Calculated properties

| Compound | Case | Theory | Kinetic energy of the GeH2 along the normal (at 494.8 fs) [eV] |
|---|---|---|---|
| Si0.5Ge0.5(100)-(2×1), with one H on each dimer atom, then modified (added HF: 0.8 per nm²) | recoil ejection of GeH2 from the surface, kick along the outward normal to the group GeH2 as a whole, which has 1 Ge-Si and 1 Ge-Ge bonds to the surface and whose Ge lies 1.38 Å below the highest atom, 1.22 nm² cell at 0 K, one trajectory after a recoil of 5.391 eV | r2SCAN molecular dynamics | 0.02 |